- C2 Hf2 N1 Zr1 (#164), neutral zirconium-on-hafnium antisite (ZrHf), supercell size: 24 atoms, reference: pure elements: mBEEF (remark: doubtful: it includes the strain energy of another functional's geometry) formation energy 0.06 eV
- (101) Fe8 Si1 surface (#139), thickness t = 9.3 Å: LDA (remark: doubtful: it includes the strain energy of another functional's geometry) surface energy 4.48 J/m2
- ordered Sn₀.₅Ge₀.₅S₀.₃₇₅Se₀.₆₂₅ (#6), substitutional tellurium impurity at the sulfur site (TeS) (site 2 of 3), sublattice concentration 1/6: r2SCAN+rVV10 substitution energy 0.64 eV
- Nb1 Ta4 Ti2 (#2): PBEsol elastic Debye temperature 252.4 K
- (11-20) C3 Ca3 Se1 surface (#187), thickness t = 4.0 Å: PBEsol surface energy 0.67 J/m2
- Ag4 In5, thin film exposing the (100) face, around 10 angstroms thick, outermost indium swapped out for gold: HSE06 (remark: doubtful: the cells may differ in a second way, such as a distortion that only some of them made, so their differences needn't come from the stated change) work function 4.25 eV
- stannite-type Cu₂CdSnTe₄, substitutional magnesium impurity at the copper site (MgCu), sublattice concentration 1/8: PBEsol substitution energy -0.94 eV
- (100) ordered Ga₀.₈Al₀.₂Sb surface (#82), thickness t = 9.7 Å: PBEsol electron affinity 4.22 eV
- Cd8 O2 S5 Se1 (#6): WC (remark: doubtful: it includes the strain energy of another functional's geometry) formation energy -0.72 eV/atom
- SrTcO3 (C2/m), (001) surface, 12.3 Å film: r2SCAN surface energy 1.12 J/m2
- Pd1 V1 W1 (#129): PBEsol lattice constant a 2.953 Å, lattice constant c 9.927 Å, density 13.09 g/cm³, mean distance to the nearest neighbour 2.610 Å, mean distance from V to its 8 nearest neighbours 2.576 Å, mean distance from W to its 8 nearest neighbours 2.666 Å
- Mo1 V11 (#71): PBEsol elastic Debye temperature 365.2 K
- Ni1 Pt1 Ti1 Zn1 (#119): SevenNet-0 (machine-learned potential) (remark: doubtful: it relaxed to a cell whose proportions differ from the given one's by over 8%) lowest optical phonon at the zone centre (negative if imaginary) 74.13 cm⁻¹
- (010) Al1 As4 B1 Ga2 surface (#8), thickness t = 3.8 Å: HISS electron affinity 3.58 eV
- Mg9 Si5 (#176), substitutional platinum impurity at the silicon site (PtSi) (site 3 of 3), sublattice concentration 1/10: LDA density of states within about 0.4 eV of the Fermi level 0.255 states/eV per atom
- TiAu4Zn3 (Cmmm): WC density of states within about 0.4 eV of the Fermi level 0.511 states/eV per atom